Calculated properties

| Formula | Space group | Case | Functional | Lowest optical-branch frequency at the BZ center (negative for an imaginary mode) [cm^-1] |
|---|---|---|---|---|
| rock-salt InN | - | [110]–[001] shear strain: +4.5% | DFT-PBEsol | 271.2 |
| Sc2HfAg | P4/mmm | - | PET-OMat-S (machine-learned potential) | 84.89 |